Computed values

[SOGGA] monoclinic ordered SrZn₀.₅Cd₁.₅GeSi (C2, #5) (remark: doubtful: the cell and its end members may not have kept one structure): energy of mixing from SrZn2GeSi and SrCd2GeSi in the I4mm structure = 11.48 meV/atom